compound  symmetry  case  method  remark  result
IrPtSi2  Pmc21, orthorhombic  -  GGA-PBEsol  -  Debye temperature from elastic wave velocities 386.9 K
LaPtSbO6  P312  -1.6% biaxial strain in the (0001) plane  TASK  -  calculated Eg^dir 3.273 eV
TiSi4TaC6  P3m1, trigonal  +2.4% (10-10) biaxial strain  GGA-PBEsol  doubtful  e-ph coupling constant 0.569; average distance an electron travels between collisions at 300 K 3.009 nm
W2V3  Fmmm, orthorhombic  in the Ta2V3 lattice  r²SCAN  -  average nearest-neighbor distance 2.607 Å; average distance from the W site to its 14 nearest neighbors 2.926 Å